[r²SCAN] Os on top of InAlAs2(001): interfacial energy σ = 1.79 J/m^2